First-principles data

Calculations on Tc on Ti's site in rutile TiO2 (P42/mnm) (charge +1, spin 1, about C2 symmetry, nucleus: Ti with 6 O at 1.88 to 2.03 Å, 3.01 Å from the atom with the most spin, mean of 2 alike) with r2SCAN on HSE06 geometries (remark: not checked against measurements) yield a quadrupole coupling constant eQV_zz/h for titanium-47 of -17.5 MHz.